Computed values

Compound, Case, Theory, Remark, Result
(100) surface of Si₀.₅Ge₀.₅ in the 2×1 reconstruction with one H at each end of every dimer, "etch step H(g) → H (on the site's neighbour Si), with the surface's Si-Si parted (the first reaction of H• near the Ge-Si back bond of (*Ge)(*Si)(*SiH)GeH), near the site: one Si that starts bonded to Si at 2.34, Si at 2.36, Si at 2.39 and Ge at 2.40 Å, 1.22 nm² cell", r2SCAN+rVV10, "its k-points omit Γ, so the gap may be too wide; one random arrangement of the alloy", "energy of the highest occupied state of the initial slab, referenced to vacuum -5.06 eV; vacuum-aligned LUMO level of the starting slab -3.38 eV"
α-cristobalite SiO₂ cut along the (101) plane and hydroxylated to 4.9 Q³ Si–OH groups per nm², "etch step (*O)SiF2(CH3) + HF(g) + H2O(g) → *OH + H2O(g) + SiF3(CH3)(g) (HF breaking the last Si-O back bond, with H2O as the proton's relay), simulation cell of 1.63 nm²", r2SCAN+rVV10, -, "highest occupied energy level of the slab relative to vacuum after the reaction step and removal of any gaseous product -8.08 eV; E_LUMO of the reacted slab (E_vac = 0, any gas product removed) -1.50 eV; shift in the out-of-plane dipole per cell relative to the pre-step surface (positive toward vacuum, after reaction and loss of any volatile product) -0.03 e Å"